First-principles data

HSE06 predicts that an indium-on-copper antisite in CuInGeSe4 (I-4, tetragonal) (remark: further charges may be stable) has a transition level above valence band (+2/0) of 1.26 eV and a transition level below conduction band (+2/0) of 0.47 eV.